Computed values

DFT (r2SCAN) gives Ag1 F6 Li1 Si1 in P-31c, no. 163 a field gradient Vzz (Li) of 0.021 ×10²¹ V/m², a field gradient's asymmetry (Li) of 0.00, a quadrupole coupling size (Li) of 0.020 MHz, a highest NQR line (Li) of 0.010 MHz, a field gradient Vzz (Ag) of -3.19 ×10²¹ V/m² and a field gradient's asymmetry (Ag) of 0.00.

hybrid DFT (HSE06) predicts that Li4 O5 U1 in I4/m, no. 87 has a theoretical least direct gap of 4.10 eV, a theoretical band gap with spin-orbit coupling of 3.62 eV and a theoretical least direct gap with spin-orbit coupling of 3.74 eV.

DFT (r2SCAN) gives C5 Ni1 Rh2 Sr4 in C2/m, no. 12 a nearest neighbours (C–C) of 1.28 Å, a nearest neighbours (Rh–C) of 1.93 Å, a nearest neighbours (Ni–C) of 1.94 Å and a nearest neighbours (Sr–C) of 2.73 Å.

DFT (r2SCAN) predicts that ordered K0.5Li0.5CuSe in P-3m1, no. 164 has a nearest neighbours (Cu–Se) of 2.40 Å, a nearest neighbours (Li–Cu) of 2.76 Å and a nearest neighbours (K–Se) of 3.34 Å.